DFT results

We ran HSE on threefold vacancy beside La and Sr in HfO2 at Δμ(O) = −2 eV and found that its first-electron trap depth is 1.15 eV, its E_rel (first electron) is 0.956 eV and its binding energy is 3.03 eV.